* Mo2SeTe3 (space group P21/m): HSEsol calculated min. direct gap 1.349 eV
* Al2ClF5 (space group I4/mmm): PBEsol (remark: doubtful) hole eff. mass (directional harmonic avg.) 1.717 m0
* dipotassium oxide (space group P-3, #147), N-on-O substitution (6-fold site), 1 in 9: PBE (remark: doubtful) substitution energy 5.1 eV
* TaW3 (space group R-3m), (0001) surface, 3.7 Å film: r²SCAN electron work function 4.1 eV
* BiVC2 (bismuth vanadium carbide) (space group P3m1, #156), atomically thin sheet, 2 layers: vdW-DF-C09 (remark: doubtful) electron work function 4.3 eV
* SbSe3 (space group P4/mmm, #123): r²SCAN calculated VBM–CBM gap 0.0 eV
* L12 Co3Ta: LDA (VWN) average DOS within approximately ±0.2 eV of the Fermi level 0.997 states/eV per atom, ⟨vF⟩ 2.592 10⁵ m/s
* Cs2Y2Cd2Te5Se (space group Amm2): PET-OMat-S+D3(BJ) (machine-learned potential) bulk elastic modulus 24 GPa